HSE06 gives Zn3CaMgSe5 in Imm2, no. 44 (remark: doubtful: it includes the strain energy of another functional's geometry) an energy of formation of -1.16 eV/atom. r2SCAN predicts that AuAgY2Ca2Se2Te4 in Amm2, no. 38 has a volume of 27.6 Å³/atom. SevenNet-0 (machine-learned potential) predicts that RhIrV in P63/mmc, no. 194 has a bulk modulus of 259 GPa. LDA predicts that OsSrRb2O6 in Fm-3m, no. 225 has a birefringence (extraordinary less ordinary index) of 0.000. mBJ gives MgZn3SeTe3 in R3m a mean electron mass of 0.18 m_e. PBEsol gives Bi2Sc3S in Immm, no. 71 a density of states within about 0.2 eV of the Fermi level of 0.453 states/eV per atom, a shear modulus (Hill average) of 38.72 GPa, a Young's modulus (Hill average) of 99.00 GPa, a Poisson's ratio (Hill average) of 0.278, a longitudinal speed of sound in a polycrystal of 4.235 km/s and a transverse speed of sound in a polycrystal of 2.348 km/s. r2SCAN gives V2ZrN in P4/nmm, no. 129 an energy of formation of -0.97 eV/atom. MACE-MPA-0 (machine-learned potential) gives ordered Cs0.25Rb0.25Li0.5I in Imm2, no. 44 (under biaxial strain of -2% in the (100) plane) an energy relative to the unstrained cell of 2.116 meV/atom and a mean in-plane stress, positive in tension of -0.405 GPa.